Calculated properties

crystal  space group  case  functional  remark  electron affinity χ [eV]
MoSeTe  Imm2  ultrathin sheet, 2 layers  r2SCAN+rVV10+SOC  -  4.03
Mg2CdHgTe4  P3m1  (11-20)-oriented surface, 6.9 Å film  vdW-DF2  -  3.56
chalcopyrite Ga0.5Al0.5As  -  (110)-oriented surface, 10.0 Å film  DFT (LDA)  -  4.42
Sb2SSe2  R-3m  sheet, 1 layer  r2SCAN+D3(BJ)  -  4.76
Pd2GeO6  -  neutral Vac_O center (next to 2 Ge and 1 Pd) in a sheet, 27-atom cell  DFT (r2SCAN)  doubtful  6.36
ordered Cs0.5K0.5C  Pnma  (010)-oriented surface, 14.6 Å film  DFT (LDA)  -  1.09
CuCd2InSe4  Cm  (010)-oriented surface, 8.4 Å film  DFT-PBEsol  -  4.33
GdCuO2  -  (11-20) thin film, about 7 Å thick (on the ordered crystal's own axes), with Ga for the outermost Gd  HISS  -  2.86